| Crystal | Space group | System | Method | Result |
|---|---|---|---|---|
| Nb4B2SnAs | P-6m2 | Ta_{Nb} center (site 1 of 2), 1/16 substitution | PBEsol+DMFT | largest long-lived d-shell local moment in the paramagnetic state 0.076 μB; max. d-shell μ_inst 1.707 μB |
| Ag2MnSnS4 | I-42m | Pb_{Ag} center, 1/8 substitution | PBEsol+DMFT | largest long-lived d-shell local moment in the paramagnetic state 4.748 μB; max. d-shell μ_inst 4.776 μB |
| ScNi4As2 | P4_2/mnm | - | PBEsol+DMFT | largest long-lived d-shell local moment in the paramagnetic state 0.087 μB; max. d-shell μ_inst 0.994 μB |
| Pd3Cd | Pm-3m | - | PBEsol+DMFT | largest long-lived d-shell local moment in the paramagnetic state 0.045 μB; max. d-shell μ_inst 0.556 μB; quasiparticle mass enhancement factor m*/mb 1.067 |
| Nb2Si3C5 | P3m1 | V_{C}^{0} center (site 1 of 5), 40-atom host supercell | PBEsol+DMFT | largest long-lived d-shell local moment in the paramagnetic state 0.096 μB; max. d-shell μ_inst 1.636 μB |
| CoPt3Ni2 | C2/m | - | PBEsol+DMFT | largest long-lived d-shell local moment in the paramagnetic state 1.290 μB; max. d-shell μ_inst 1.803 μB; quasiparticle mass enhancement factor m*/mb 2.211 |
| (101)-oriented RbCo2Se2 surface | I4/mmm | slab thickness = 3.7 Å | PBEsol+DMFT | largest long-lived d-shell local moment in the paramagnetic state 1.447 μB; max. d-shell μ_inst 1.768 μB |
| Ti3S5Te | P3m1 | - | PBEsol+DMFT | largest long-lived d-shell local moment in the paramagnetic state 0.057 μB; max. d-shell μ_inst 1.526 μB |